Crystal, Space group, Theory, Result
YIrF7 (yttrium iridium fluoride), #14, r2SCAN shifted to the HSE06 gap, index of refraction at 589 nm along a principal axis tilted 26° from a 1.67; index of refraction for b-polarized light (589 nm) 1.72; RI at 589 nm (53° from the c axis) 1.96
KCuRhBr6 (potassium copper rhodium bromide), #5, r2SCAN+rVV10 shifted to the HSE06 gap, RI at 589 nm (9° from the c axis) 2.01; principal refractive index at 589 nm (axis close to the bc-plane normal) 2.30; index of refraction for b-polarized light (589 nm) 2.39